Computed values

trigonal KAsSeO<sub>6</sub> [P312, #149]
functional: MS-B86bl
average electron effective mass: 0.63 m0

orthorhombic ScNiNO [Pmmm, #47], neutral vacant scandium site (Va<sub>Sc</sub>), supercell size: 32 atoms
functional: HISS
remark: doubtful: the run may have ended in a false, metastable or unconverged electronic or spin state
calculated maximum gap around the Fermi energy: 2.493 eV
calculated HOMO-LUMO gap: 0.000 eV
total spin magnetic moment of the cell: 0.500 μ_B

tetragonal BaSrTe<sub>2</sub>(110) surface [P4/mmm, #123], d<sub>slab</sub> = 13.6 Å
functional: HSE
calculated E<sub>gap</sub>: 2.5 eV

Ti4WGe3 [I4/mcm], (101) surface, 4.5 Å film
functional: r²SCAN+SOC
vacuum work function: 4.1 eV

monoclinic Hf<sub>2</sub>ZrC<sub>2</sub>N [Cm, #8]
functional: r²SCAN
near-Fermi-level density of states (DOS, window half-width ≈ 0.4 eV): 0.159 states/eV per atom
formation energy referenced to the P-3m1 phases of Zr<sub>3</sub>C<sub>2</sub>N and Hf<sub>3</sub>C<sub>2</sub>N: 3.886 meV/atom

CaScZnGa, (110) film, about 7 Å thick
functional: GGA-PBEsol
unit-cell edge length a: 4.873 Å
b-axis lattice constant: 6.891 Å
average nearest-neighbor distance: 2.897 Å
thickness excluding van der Waals radii: 5.585 Å

trigonal Ba<sub>3</sub>Ti<sub>2</sub>PbO<sub>9</sub> [P-3m1, #164], neutral vacant oxygen site (Va<sub>O</sub>) (next to 2 Ti), supercell size: 30 atoms, reference: pure elements
functional: HSE
remark: doubtful: it includes the strain energy of another functional's geometry
energy of formation: 1.6 eV

cubic Zr<sub>3</sub>ScCo<sub>8</sub>Al<sub>4</sub> [Pm-3m, #221]
functional: GGA-PBEsol
near-Fermi-level density of states (DOS, window half-width ≈ 0.4 eV): 0.631 states/eV per atom
spin polarization ratio near the Fermi energy: 14.37 %
G<sub>H</sub>: 66.26 GPa
E<sub>Hill</sub>: 174.8 GPa
single-crystal elastic constant C11: 226.2 GPa
single-crystal elastic constant C12: 128.6 GPa